DFT results

Calculations on a vacancy on the O sublattice of ZnO (charge +2, no free-carrier scattering, averaged over directions) with r2SCAN + T-matrix and Boltzmann transport (remark: this method missed its lab check on dopants that give free carriers; the defect's scattering is probably a little low; a lower structure may have been missed; this charge state may not be the stable one) yield a defect density required to reduce the lattice thermal conductivity by 10% at 300 K of 8.3e+18 cm⁻³ and a defect density required to reduce the lattice thermal conductivity by 50% at 300 K of 1.5e+20 cm⁻³.